* Sc2In (P6_3/mmc, No. 194), (11-20)-oriented surface, outermost layer Sc2In, subsurface Sc2In: DFT (r2SCAN) mean of the two principal surface stresses (tension positive) 1.5 N/m
* MgPtNbO6 (P42nm), (110) surface, ending in 3 O over Mg2Pt2Nb2O6: DFT (r2SCAN) mean of the two principal surface stresses (tension positive) 1.5 N/m